Computed values

| compound | symmetry | system | method | remark | result |
|---|---|---|---|---|---|
| Ti at the Mo site of a free-standing 2H-phase Janus MoSSe monolayer | - | - | dielectric-dependent range-separated hybrid r2SCAN | such values missed their lab check | transition level above valence band (+1/0) 0.30 eV; transition level below conduction band (+1/0) 2.30 eV; transition level relative to the vacuum level (+1/0) -6.04 eV; transition level above valence band (0/-1) 1.16 eV; transition level below conduction band (0/-1) 1.44 eV; transition level relative to the vacuum level (0/-1) -5.18 eV |
| monoclinic HfO2 | P21/c | Ba on Hf's site next to Sn on Hf's site, charge -2, atom: Ba with 7 O at 2.39 to 2.65 Å, part of the defect | DFT (r2SCAN) | - | Bader charge of Ba (ground state) 1.56 e |
| a shorted capacitor of polar (Pca21) Hf0.5Zr0.5O2 (001) between N-ended TiN(111) electrodes | - | 8 cation planes thick, ordered alloy, rock-salt TiN strained to fit the film, abrupt single-domain model, polarization counted from cubic fluorite, with 1/2 O removed for each outermost cation at its top interface, polarized away from the top interface | PBEsol on r2SCAN+rVV10 geometries | not checked against measurements; an electrode reconstructed in the reference capacitor; includes any change in the interface's reconstruction | energy change from the stoichiometric interface (relative to O2 at 0 K, uncorrected) 1.60 eV per O removed |
| reaction Mo(CH2CHCH2)Cp(CO)2* → Mo(CH2CCH2)Cp(CO)2* + H* on Mo(321) precovered with 6.6 CO per nm² | - | 1.67 nm² cell | harmonic transition-state theory on RPBE//rev-vdW-DF2 | an adsorbate's ring lies on the surface, and has nearly left its metal; the barrier may be far too high, as the path may not begin at the reactant's lowest pose; may be too fast, as any rise to the separated fragments isn't counted | log10 of the forward rate constant in s⁻¹ (200 °C) 4.0; log10 of the forward rate constant in s⁻¹ (300 °C) 5.6; log10 of the forward rate constant in s⁻¹ (400 °C) 6.7 |
| amorphous In-Ga-Zn-O (In:Ga:Zn = 5:1:6) | - | Zn atom (bonded to 4 O; 3.99 Å from the defect) at interstitial H (charge -1; as H on metal; nearest metals Zn at 1.6 Å, Zn at 1.7 Å, In at 3.1 Å, In at 3.4 Å and Zn at 3.4 Å) | DFT (r2SCAN) | not checked against measurements; a learned potential made the glass; usually not the lowest form at this charge; includes a lasting rearrangement of the glass; without the cell's charged background, about 0.2 eV higher per unit of positive charge; with the core hole its sign may differ | initial-state Zn 1s binding-energy shift (relative to its element's mean in the defect-free film) -0.13 eV; initial-state Zn 1s binding-energy shift (relative to the same atom without the defect) 0.08 eV |
| glassy Ga$_2$O$_3$ | - | Ga atom (bonded to 4 O at 1.78 to 1.89 Å), defect-free, quenched sample 8 | LAK on r2SCAN geometries | such values missed their lab check; a learned potential made the glass | quadrupole coupling C_Q of ⁷¹Ga -23.6 MHz |
| excess Ag atom in a SiC:H dielectric with 42% H | - | charge +1, mean over cells | PBEsol on r2SCAN geometries | not checked against measurements; the glass is a bond-switching model | barrier to migrate 10 Å from its lowest site 0.92 eV |
| Ni(CH$_3$N(CH$_3$)CH$_2$CHN(CH$_3$)CH$_3$)Cl$_2$* → NiCl$_2$* + CH$_3$N(CH$_3$)CH$_2$CHN(CH$_3$)CH$_3$* on Ni(111) | - | - | harmonic transition-state theory on rev-vdW-DF2 | this method missed its lab check on barriers; the barrier may be far too high, as the path may not begin at the reactant's lowest pose | log10 of the forward rate constant in s⁻¹ (200 °C) 3.2; log10 of the forward rate constant in s⁻¹ (300 °C) 4.9; log10 of the forward rate constant in s⁻¹ (400 °C) 6.1; log10 of the backward rate constant in s⁻¹ (300 °C, per site at unit coverages) 5.1 |
| ZrO$_2$ (polar orthorhombic Pca2₁) doped with Ho on 6.25% of the cation sublattice and charge-balanced by vacancies on 1.56% of O sites | - | stress-free, one quasi-random Zr30Ho2O63 cell, uniform polarization reversal with the polar and spacer layers swapping roles | r2SCAN+rVV10 | - | mean travel of the anions relative to the cations 0.525 Å; effective charge of an anion over its travel -1.97 e |
| reaction Sc(MeCp)3* → Sc(MeCp)2* + (MeCp)* on Al/Sc-terminated Al3Sc(111) precovered with 2.5 CH3CH(CH2)CH3 per nm² | - | 2.03 nm² cell | harmonic transition-state theory on rev-vdW-DF2 | this method missed its lab check on clean surfaces' barriers; the barrier may be too high, as the path starts above the reactants' lowest state; any barrier to entering the layer is left out; only an estimate, as no saddle converged; may be too fast, as any rise to the separated fragments isn't counted | log10 of the reaction probability per collision from the gas (300 °C, if the layer doesn't block it) -4.9 |
| C | Fd-3m | Be on C's site next to O on C's site, net spin 1 μB at charge -1 and 0 μB at charge -2 | DFT (r2SCAN) | - | mass-weighted displacement ΔQ between the charge states (-1/-2) 0.57 amu^½ Å; largest displacement of an atom between the charge states (-1/-2) 0.13 Å |
| Cl loss from TaCl$_5$* to give TaCl$_4$* and Cl* on the Si-terminated (10-12) facet of TaSi$_2$ already carrying 13.8 H adatoms per nm² | - | 1.53 nm² cell | RPBE//rev-vdW-DF2 | the surface itself rearranges; the reactant is unbound in this method, so this means little | activation barrier from the adsorbed reactant 1.13 eV |